First-principles data

Calculations on vacancy-assisted Bi migration in dimolybdenum carbide (Mo2C) [Pbcn, orthorhombic] (substituting for Mo, with an Mo vacancy partner, cell setting a < c < b) with RPBE on r²SCAN geometries (remark: not checked against measurements; activation energies built on it missed their lab check) yield a migration barrier Em (∥ [001]) of 4.61 eV, an upper bound on the barrier to 3D long-range migration, Em of 4.77 eV and a peak energy of the highest impurity–vacancy exchange step, measured from the most strongly bound impurity–vacancy pair of 4.22 eV.

Calculations on Cr_{i} diffusion in tantalum nitride Ta4N5 [I4/m, tetragonal] with PBEsol on r²SCAN geometries (remark: not checked against measurements; a lower path may be missing) yield a migration barrier Em (∥ [001]) of 5.03 eV, an upper bound on the barrier to 3D long-range migration, Em of 5.58 eV and a highest saddle-point energy along the Cr diffusion path relative to bulk Cr of 6.36 eV.